crystal  symmetry  functional  remark  bulk elastic modulus [GPa]
TiVCSi  Pmm2  PET-MAD-S 1.6 (machine-learned potential)  doubtful: the cell is unstable against strain in DFT  156